When an O atom (neighbours In at 2.07 Å (which has 5 O), In at 2.12 Å (6 O), In at 2.14 Å (6 O)) in amorphous In-Ga-Zn oxide (In:Ga:Zn = 10:1:1) (defect-free, quenched sample 7, 1 eV broadening, energy scale calibrated to ZnO's measured peak) is calculated with r2SCAN with a full core hole (remark: such values missed their lab check; a learned potential made the glass), the energy position of peak 5 of 5 in the O K-edge X-ray absorption near-edge structure is 546.8 eV.